compound & system & theory & remark & segregation energy from a substitutional site in bulk HfO2 (negative if bound) (most stable site) [eV] \\
\hline
Si substituting for Hf at the (-111) twin boundary in monoclinic HfO2 & charge 0, one solute atom per 1.32 nm² & DD-PBE0 & not checked against measurements & -1.53 \\